Calculated properties

r2SCAN predicts that a S substitutional on O (S_{O}) (site 1 of 3) in γ-trititanium pentoxide (C2/c, monoclinic) (substitution level 1/20) has a lattice constant a of 10.06 Å, a lattice constant b of 5.137 Å, a lattice constant c of 7.366 Å, a mean distance from the doped site to its 4 nearest neighbours of 2.310 Å and a change in volume per atom of 3.627 %.
MS0 predicts that an As substitutional on Se (As_{Se}) (site 1 of 4) in Ti2Sn3S6Se4 (P3m1, trigonal) (substitution level 1/12) has a computed gap between filled and empty levels of 0.000 eV.